Simulation summary

Tl2Cu2ZrTe4 (space group C222, No. 21), (010) surface, slab: large / r²SCAN+rVV10 / S adsorption energy with the functional used in this calculation -0.08 eV